Computed values

1. reaction MnF2(g) + e⁻ → MnF⁻(g) + F(g): PBE0-D3(BJ)//ωB97X-D3(BJ) (remark: not checked against measurements) thermochemical threshold at 0 K 4.39 eV
2. bixbyite In2O3 (Ia-3), Ru on In's site, charge +2, spin 3/2, on the In site with 6 O at a mean 2.18 Å, about S6 symmetry, nucleus: In with 6 O at 2.10 to 2.33 Å, 3.36 Å from the atom with the most spin, mean of 6 alike: DD-PBE0 on HSE06 geometries (remark: the isotropic part lacks core polarization) Fermi contact hyperfine parameter a of ¹¹⁵In 28.9 MHz, axial hyperfine parameter b for indium-115 (with A∥ = a + 2b) 2.65 MHz
3. the reaction C2H4* + O* → CH2CH* + OH* on Ru(10-15): optB88-vdW//rev-vdW-DF2 (remark: not checked against measurements) reaction energy with each species adsorbed separately 0.49 eV
4. AlHI2* on Al-terminated Al3Ta(110): detailed balance with unit sticking on optB88-vdW//rev-vdW-DF2 (remark: the same calculation in rev-vdW-DF2 missed its lab check on binding energies) log10 of the thermal desorption rate constant k_des in s⁻¹ at 200 °C -8.0, log10 of the thermal desorption rate constant k_des in s⁻¹ at 300 °C -3.6, log10 of the thermal desorption rate constant k_des in s⁻¹ at 400 °C -0.5
5. the gas-phase reaction GeH3(NMe2) → GeH2(NMe2) + H: a collision-limit estimate on ωB97M-V//PBE0-D3(BJ) (remark: not checked against measurements) log10 of the upper limit to the high-pressure-limit rate constant (s⁻¹) at 200 °C -19.6, log10 of the upper limit to the high-pressure-limit rate constant (s⁻¹) at 300 °C -13.2, log10 of the upper limit to the high-pressure-limit rate constant (s⁻¹) at 400 °C -8.7
6. gas-phase negative ion formation via e⁻ + MoHCl → MoCl + H⁻: PBE0-D3(BJ)//ωB97X-D3(BJ) (remark: not checked against measurements) thermochemical threshold at 0 K 1.78 eV
7. NbAs (I41md): RPBE on rescaled r²SCAN geometries (remark: not checked against measurements) area-normalized bulk ballistic conductance G_bal/A along [010] at 300 K 0.0535 ×10¹⁵ S/m²
8. brookite-type TiO2 with 1 Pb on the Ti sublattice and 1 vacancy on the O sublattice per 16 formula units, lowest arrangement found, stress-free: r²SCAN+rVV10 (remark: this method missed its lab check; the rutile cell is partly reconstructed; the rutile cell can't hold a distortion that may lower it; the brookite cell is partly reconstructed; these methods wrongly put other TiO2 phases below rutile; the brookite cell's phonons weren't tested) relative phase energy E − E(rutile) -45.3 meV per formula unit
9. Mg:HfO2 in the antipolar Pbca phase, 3.12 cation% Mg, with compensating V_O on 1.56% of O sites, clamped to the polar phase's (001) plane at +1% biaxial strain, in its own lowest orientation, one quasi-random Hf31MgO63 cell: DFT-r2SCAN (remark: not checked against measurements) calculated energy gap (counting any defect levels) 4.45 eV
10. amorphous Ga-Zn oxide (Ga:Zn = 2:1), O atom (neighbours Ga at 1.88 Å (which has 4 O), Ga at 1.91 Å (4 O), Ga at 1.93 Å (3 O); 2.57 Å from the defect) at an O vacancy (charge +1; the missing O was bonded to 2 Ga and 1 Zn; nearest metals Zn at 1.9 Å, Ga at 1.9 Å, Ga at 2.5 Å, Ga at 3.1 Å and Ga at 3.2 Å): LAK on r²SCAN geometries (remark: not checked against measurements; a learned potential made the glass; this form is never the stable one in HSE06) ¹⁷O Fermi contact term -117 MHz, principal ¹⁷O hyperfine coupling constant of smallest magnitude -104 MHz, principal value of A(¹⁷O) with the second-largest magnitude -105 MHz, principal ¹⁷O hyperfine coupling constant of largest magnitude -143 MHz
11. 2H-stacked MoSe2 (P63/mmc) in which phosphorus substitutes for 1.56% of the selenium atoms (impurity density 5.0×10²⁰ cm⁻³), bulk layered crystal, periodic array of neutral dopants, at the undoped r2SCAN+rVV10 lattice, no spin-orbit coupling: LAK on r²SCAN+rVV10 geometries (remark: the same calculation in HSE06 missed its lab check) calculated change in E_g with doping (host-like valence edge to host-like conduction edge) -0.063 eV
12. molybdenum disilicide (No. 139), C11b structure, in biaxial tension in (100), equal strains in the plane, free along its normal: DFT-r2SCAN frequency of the softest non-translational phonon mode in a small supercell under 6% biaxial strain (negative values denote imaginary modes) 3.29 THz, frequency of the softest non-translational phonon mode in a small supercell under 8% biaxial strain (negative values denote imaginary modes) 1.68 THz